Simulation summary

1. Li4ScNbN4 (P2/m), -1% uniaxial strain along [100]: GGA-PBEsol direction-averaged hole mass mh (harmonic mean) 0.472 m0, energy relative to the unstrained structure 0.641 meV atom⁻¹, longitudinal stress in uniaxial tension (+) or compression (−) -1.834 GPa
2. YIn₂N₃ (P3̄m1, no. 164): WC direction-averaged hole mass mh (harmonic mean) 0.614 m0, VRH shear modulus G 97.51 GPa, Young's modulus (Voigt–Reuss–Hill average) 246.2 GPa, elastic stiffness c11 324.7 GPa, elastic stiffness c12 105.6 GPa
3. alpha-NaAlO₂ (R3̄m, no. 166): GGA-PBE (remark: doubtful) direction-averaged hole mass mh (harmonic mean) 2.307 m0
4. AsGa₂BN₄ (Pm, no. 6), at the lattice parameters of InGa₂BN₄: GGA-PBE direction-averaged hole mass mh (harmonic mean) 0.900 m0
5. hexagonal La2O3 (P-3m1), -2% uniaxial strain along [0001]: PBE+D3(BJ) (remark: doubtful) direction-averaged hole mass mh (harmonic mean) 1.797 m0
6. Y₂Sc₂InN₅ (R3m, no. 160), under uniaxial strain of -2.25% in the [0001] direction, other dimensions fixed: GGA-PBEsol direction-averaged hole mass mh (harmonic mean) 0.582 m0, energy relative to the unstrained structure 7.529 meV atom⁻¹, longitudinal stress in uniaxial tension (+) or compression (−) -8.251 GPa
7. Sn₃PtS₇Se (R3m, no. 160), [0001] axis strained uniaxially by +1%: GGA-PBE direction-averaged hole mass mh (harmonic mean) 0.875 m0
8. Cd₂HgS₂Se (Imm2, no. 44): GGA-PBE (remark: doubtful: the gap is so narrow that the bands may be inverted) direction-averaged hole mass mh (harmonic mean) 0.112 m0
9. cubic BaTiO₃ (Pm3̄m, no. 221): GGA-PBE (remark: doubtful) direction-averaged hole mass mh (harmonic mean) 1.148 m0
10. anhydrite (CaSO4) (Cmcm), +1.6% uniaxial strain along [100], other dimensions held: DFT-LDA (remark: doubtful) direction-averaged hole mass mh (harmonic mean) 3.569 m0
11. ZrPtS₂Se₂, atomically thin sheet, uniaxial ΔL/L0 = +1.5% along the in-plane direction orthogonal to a shortest lattice vector: GFN1-xTB (tight binding) direction-averaged hole mass mh (harmonic mean) 0.909 m0, energy relative to the unstrained structure 0.720 meV atom⁻¹, uniaxial stress (tension positive) 0.403 N/m
12. Y₂AlBN₄ (Pm, no. 6): MS2 direction-averaged hole mass mh (harmonic mean) 1.507 m0
13. Zr₃Se₂S₄ (P1̄, no. 2), biaxially strained by +1% in the (001) plane, cell otherwise fixed: TASK direction-averaged hole mass mh (harmonic mean) 0.867 m0
14. InAl5N6 (Cm): r²SCAN (remark: doubtful) direction-averaged hole mass mh (harmonic mean) 1.062 m0
15. Mg₄HfSnO₈ (C2/m, no. 12): GGA-PBEsol (remark: doubtful) direction-averaged hole mass mh (harmonic mean) 2.094 m0
16. In₃B₄N₇ (Cm, no. 8), 2 GPa: LAK direction-averaged hole mass mh (harmonic mean) 1.487 m0